DFT results

Within r2SCAN ΔSCF on r2SCAN+rVV10 geometries, a C atom (bonded to 2 H, and to O and Si of the surface) of intact adsorbed CH2 on α-quartz SiO₂(0001) with a geminal silanol density of 9.7 nm⁻² (at a coverage of 0.70/nm²) (remark: not checked against measurements; at best metastable, as a reacted form is lower) is found to have a C 1s BE shift from C with 4 bonded H neighbors in CH₄ vapor of 0.71 eV, an initial-state C 1s chemical shift referenced to C bonded to 4 H atoms in the free CH₄ molecule of 2.51 eV and a C 1s final-state shift (screening part only) vs. C bonded to 4 H in CH₄(g) of -1.80 eV.

Within PBEsol ΔSCF on r2SCAN+rVV10 geometries, a C atom (in C4H13HfN2O; bonded to 3 H and N; one of 4 alike) of the adsorbed product of the step O-Hf(NMe2)3* + H2O → O-Hf(NMe2)2(OH)* + HNMe2 (earlier: Hf(NMe2)4 binds at O-H and loses NMe2 as HNMe2) on hydroxylated monoclinic HfO₂ (001) facet with 7.6 μ-OH groups per nm² (at a coverage of 0.95/nm²) (remark: not checked against measurements; the product may have lower forms) is found to have a C 1s core-level shift (CLS) vs. C bonded to 3 H and N in gas-phase TDMAH, averaged over 8 such atoms of -0.38 eV.